Calculated properties

## Ga3P2As (Cc), (010) surface, 11.7 Å film
HSE06 results
surface energy: 0.76 J/m2

## RhPt2 (I41/amd), (001) surface, 5.8 Å film
HISS results
remark: doubtful: it includes the strain energy of another functional's geometry
surface energy: 2.44 J/m2

## Tl2ZnSiTe4 (100) surface (No. 121), 16.7 Å thick film
PET-OMat-S (machine-learned potential) results
surface energy: 0.11 J/m2

## Ti3VFe4 (110) surface (No. 123), 4.1 Å thick film
PBEsol results
surface energy: 2.62 J/m2

## NiAuIn4 (P4/mmm), (101) surface, 14.6 Å film
r²SCAN+rVV10 results
surface energy: 1.03 J/m2

## Ca2MgRh3 (10-10) surface (No. 194), 14.2 Å thick film
MACE-MPA-0 (machine-learned potential) results
surface energy: 1.04 J/m2

## bismuth indate (BiInO3) (No. 33), (010) surface plane, 5.6 Å thick film
r2SCAN results
surface energy: 0.66 J/m2

## ScAgSe2 (10-10) surface (No. 164), 6.7 Å thick film
MACE-MPA-0 (machine-learned potential) results
surface energy: 0.44 J/m2

## Cd3Zn2Te5 (100) surface (No. 119), 4.5 Å thick film
HISS results
remark: doubtful: it includes the strain energy of another functional's geometry
surface energy: 0.23 J/m2

## Mg4NiCu (101) surface (No. 124), 4.0 Å thick film
HSE06 results
remark: doubtful: it includes the strain energy of another functional's geometry
surface energy: 0.99 J/m2

## ZrNiSi (001) surface (No. 129), 19.0 Å thick film
HSE06 results
remark: doubtful: it includes the strain energy of another functional's geometry
surface energy: 1.73 J/m2

## Ir4InSe8 (F-43m), (001) surface, 15.9 Å film
MS-PBEl results
remark: doubtful: it includes the strain energy of another functional's geometry
surface energy: 0.36 J/m2